First-principles data

According to PBE, the (10-10) surface of TaNbC2 (R-3m) (3.7 Å film) has a ⟨d_NN⟩ of 2.103 angstrom, a slab thickness between the outermost nuclei of 2.316 angstrom and a shortest nearest-neighbor distance of 2.081 angstrom.

At the r2SCAN level, the (010) surface of NbWMo (Fmm2) (4.5 Å film) shows a ⟨d_NN⟩ of 2.606 angstrom, a slab thickness between the outermost nuclei of 2.364 angstrom and a shortest nearest-neighbor distance of 2.534 angstrom.

According to PBE+D3(BJ), a 2D slab of Pt2SSe3 (P2/m, no. 10) (1-layer slab) has a ⟨d_NN⟩ of 2.458 angstrom, an out-of-plane distance between the outermost atoms of 7.574 angstrom, an a-axis lattice constant of 3.682 angstrom and a b of 6.380 angstrom.

According to PBE+D3(BJ), a 2D slab of Sc2F3Br3 (R3, no. 146) (2-layer slab) has a ⟨d_NN⟩ of 2.284 angstrom, an out-of-plane distance between the outermost atoms of 8.266 angstrom and an average interlayer spacing of 5.643 angstrom.